Calculated properties

With r2SCAN+D3(BJ)-ATM, we obtain for scheelite-type strontium molybdate(VI) a calculated band gap of 4.2 eV.
Calculations on W2RuAl (I4/mmm) with PBEsol yield a calculated band gap of 0.0 eV.
With HSE03, we obtain for rhombohedral LaLiAuAg (No. 160) (same cell size and shape as LaPdAuAg) a calculated band gap of 0.0 eV.
Calculations on cubic ordered Ba₀.₂₅Sr₀.₇₅O (No. 221) with optB88-vdW yield a calculated band gap of 2.5 eV.
Measurements on CoTiO3 (R-3) find a band gap of 2.25 eV. With PBEsol+DMFT, we obtain for ilmenite-type cobalt metatitanate a calculated band gap of 3.0 eV.
In experiments on unstrained NbSe2 (P63/mmc), the band gap is 0 eV (a metal, no gap). With r2SCAN+D3(BJ), we obtain for 2H-NbSe2 (P63/mmc) (+4.5% biaxial strain in the (0001) plane) a calculated band gap of 0.0 eV.
Calculations on tetragonal Rh₃Ga₂Al (No. 123) (same cell size and shape as Co₃Ga₂Al) with BEEF-vdW yield a calculated band gap of 0.0 eV.
Calculations on monoclinic ZrPt₂Se₅Te (No. 8) with SCAN+rVV10 yield a calculated band gap of 0.7 eV.